DFT results

| formula | symmetry | theory | CBM effective mass [m_0] |
|---|---|---|---|
| AlCGaO | P6<sub>3</sub>mc | GGA-PBEsol | 0.25 |